Simulation summary

crystal, case, theory, remark, result
Ga-Zn-O in the amorphous phase (Ga:Zn at. ratio 1:2), "O atom (neighbours Zn at 1.89 Å (which has 2 O), Zn at 1.92 Å (4 O), Zn at 1.95 Å (4 O); 2.8 Å from the defect) at an O vacancy (charge 0; the missing O was bonded to 4 Zn; nearest metals Zn at 1.4 Å, Zn at 1.4 Å, Zn at 1.7 Å, Zn at 3.1 Å and Zn at 3.4 Å)", r²SCAN with a full core hole, such values missed their lab check; a learned potential made the glass, "O K-edge XANES onset shift (same atom, with defect minus without) -0.48 eV; O K-edge XANES centroid shift (same atom, with defect minus without) -0.22 eV"
H2O2(ads) on clean Cu(100), "coverage 0.99 per nm², reacted: split into 2 × OH (on Cu), 1 O-O bond opened", r²SCAN+rVV10, this method missed its lab check; other products may be lower, reactive adsorption energy from the gas (negative if exothermic) -4.58 eV
PH3 adsorbed on amorphous Ta2O5 with 4.7 OH per nm², "coverage 0.79 per nm², intact", r²SCAN+rVV10, "one small patch, and a learned potential made the glass; the surface is metastable, as it has a lower form", E_def(surface) 0.20 eV; molecular deformation energy on adsorption 0.05 eV; interaction energy between the deformed adsorbate and the deformed surface -0.82 eV; nonlocal vdW term of the adsorption energy -0.20 eV; ΔE_ZPE on adsorption 0.07 eV; highest harmonic wavenumber of the adsorbate 2453 cm⁻¹
α-cristobalite SiO2(101) with 4.9 single silanols per nm², "band of the Si-O stretch of OH bonded to Si (mixed with the motion of the slab's own bonds; 2 modes per cell) at the reacting site after the step O-MoCl4* + SiH4 → O-MoHCl3* + SiH3Cl (earlier: MoCl5 binds at O-H and loses Cl as HCl), 1.6 nm² cell", r²SCAN+rVV10, such values missed their lab check in r2SCAN+rVV10; noisy force constants; the product may have lower forms, ω_harm (lowest mode of the band) 951 cm⁻¹; highest harmonic frequency in the band 965 cm⁻¹
(2×1)-reconstructed Ge(100) surface with each dimer atom capped by a single H, "band of the C-C stretch of CH3 bonded to C (mixed with the rock of CH3 bonded to C; one mode per cell) at the reacting site after the step Ge-H* + Hf(NEtMe)4 → Ge-NEtMe* + HfH(NEtMe)3, 1.3 nm² cell", rev-vdW-DF2, the product may have lower forms, average length of the stretching bonds 1.527 Å
Li substituting for Ta in amorphous Ta39Al14N47, mean over sites, RPBE on r²SCAN geometries, not checked against measurements; a learned potential made the glass; sites were chosen for an easy hop of the host's atom, "binding energy to a neighboring Ta vacancy (positive = attractive) -0.48 eV; migration barrier into a neighboring Ta vacancy 0.31 eV; vacancy-assisted diffusion activation energy measured from the Ta self-diffusion value (difference of migration barriers, less the binding to the vacancy) -0.88 eV"
clean Ru(0001) surface, "C atom (bonded to H, 2 C and Ru; one of 4 alike) of intact adsorbed tricarbonyl(1,3-cyclohexadiene)ruthenium, coverage 0.99 per nm²", r²SCAN ΔSCF on r²SCAN+rVV10 geometries, "not checked against measurements; at best metastable, as a reacted form is lower", "initial-state part of the C 1s shift (relative to C bonded to H, 2 C and Ru in gaseous Ru(chd)(CO)3, a mean over 4 such atoms, after adding the adsorbate-free surface's work function) 0.61 eV"
BAs (F-43m) with 3.12% of the As atoms replaced by O (1.1×10²¹ cm⁻³), "periodic array of neutral dopants, at the undoped r2SCAN lattice, site symmetry mm2, no spin-orbit coupling", HSE06 on r²SCAN geometries, "not checked against measurements; another form is close in energy, and other methods may prefer it", doping-induced valence band edge shift (aligned at the host cores) -0.086 eV; spectral weight retained by the valence band edge 72 %; percentage contribution of oxygen to the valence band maximum (VBM) 2.4 %; VBM exchange splitting ΔE_ex (minority − majority) -0.032 eV